{"formula": "monoclinic Ba8Bi2O11", "sg": "P21/c", "xc": "DFT (r2SCAN)", "cell volume per atom [Å³ per atom]": 20.3}
{"formula": "Sr4H2O3", "sg": "R-3m", "xc": "hybrid DFT (HSE06)", "calculated minimum direct band gap [eV]": 4.24}
{"formula": "trigonal V6Cd3C4", "sg": "P-31m", "xc": "DFT (r2SCAN)", "cell volume per atom [Å³ per atom]": 12.5}
{"formula": "tetragonal PrOsSi", "sg": "I41md", "xc": "DFT (r2SCAN)", "contribution of {001} to the surface area of the equilibrium crystal shape (ECS) [%]": 1}
{"formula": "BaSn(BO3)2", "sg": "R-3", "xc": "a search for surface states (r²SCAN)", "calculated total extent of surface states into the band gap [eV]": 1.16, "calculated extent of occupied surface states into the band gap [eV]": 0.71, "calculated energy depth to which empty surface states extend into the bandgap [eV]": 0.45}
{"formula": "naquite (FeSi)", "case": "(201) face", "xc": "DFT (r2SCAN)", "surface energy per unit area [J m-2]": 2.13}
{"formula": "Hf5Si4", "sg": "P41212", "case": "(112) surface", "xc": "DFT (r2SCAN)", "surface energy per unit area [J m-2]": 2.22}
{"formula": "cubic LiNi2Al", "sg": "Fm-3m", "xc": "DFT (r2SCAN)", "cell volume per atom [Å³ per atom]": 11.1}
{"formula": "cubic Sc2WAl3", "sg": "P4332", "case": "(111) face", "xc": "DFT (r2SCAN)", "surface energy per unit area [J m-2]": 1.63}
{"formula": "trigonal NdBeSiBN4", "sg": "P31c", "case": "(10-10) face", "xc": "DFT (r2SCAN)", "surface energy per unit area [J m-2]": 1.59}
{"formula": "Bi2Ti5O13", "sg": "P-1", "case": "(103) surface", "xc": "r²SCAN+rVV10", "surface energy per unit area [J m-2]": 1.15}
{"formula": "orthorhombic KCo4Ga6", "sg": "Cmmm", "xc": "DFT (r2SCAN)", "G [GPa]": 23, "Young's modulus E [GPa]": 60}
{"formula": "monoclinic Tl2Nb4O11", "sg": "P21/m", "xc": "DFT (r2SCAN)", "cell volume per atom [Å³ per atom]": 16.6}
{"formula": "Al12C3N8", "sg": "R3m", "xc": "DFT (r2SCAN)", "incompressibility [GPa]": 194}
{"formula": "trigonal Ta2B", "sg": "P-3m1", "case": "(0001) face", "xc": "DFT (r2SCAN)", "electron work function [eV]": 4.82}
{"formula": "orthorhombic Zr4AlN2", "sg": "Cmcm", "xc": "DFT (r2SCAN)", "formation enthalpy [eV atom⁻¹]": -1.29}
{"formula": "Zr7SiAs6", "sg": "R-3", "case": "(12-32) surface", "xc": "DFT (r2SCAN)", "electron work function [eV]": 3.71}
{"formula": "hexagonal Be3ScN3", "sg": "P63/mmc", "case": "neutral nitrogen vacancy (V_N), N-rich growth conditions", "xc": "DFT (r2SCAN)", "formation energy E_f [eV]": 4.27}
{"formula": "ScHfFe4", "sg": "P63mc", "xc": "DFT (r2SCAN)", "incompressibility [GPa]": 142}
{"formula": "vaterite-type YBO3", "sg": "C2/c", "xc": "DFT (r2SCAN)", "self-trapping energy for holes [eV]": 0.71, "hole polaron level depth (ε_pol − E_VBM) [eV]": 2.12}
{"formula": "hexagonal B3S3Cl3", "sg": "P63/m", "case": "(11-22) face", "xc": "r²SCAN+rVV10", "surface energy per unit area [J m-2]": 0.09}
{"formula": "monoclinic Ti4GeSi3", "sg": "P21/m", "case": "(012) face", "xc": "DFT (r2SCAN)", "surface energy per unit area [J m-2]": 1.74}
{"formula": "orthorhombic KNaB2Te2O10", "sg": "Pna21", "case": "(110) face", "xc": "DFT (r2SCAN)", "surface energy per unit area [J m-2]": 0.84}
{"formula": "trigonal K2BaO2", "sg": "P-3m1", "case": "(0001) face", "xc": "DFT (r2SCAN)", "ionization potential (semilocal DFT) [eV]": 1.39, "EA (semi-local DFT) [eV]": -1.37}